Computed values

According to BEEF-vdW, Al2TaC3 [P-3m1] (+2% biaxial strain in the (10-10) plane) has a volume per atom of 10.6 Å^3/atom.
At the r2SCAN level, Zn2SiO4 [I-42m] (+1% uniaxial strain along [001], other dimensions held) shows an average nearest-neighbour interatomic distance of 1.734 angstrom, a minimum distance from Zn to its nearest neighbors of 1.979 angstrom and a distance from Zn to its farthest first-shell neighbor of 1.979 angstrom.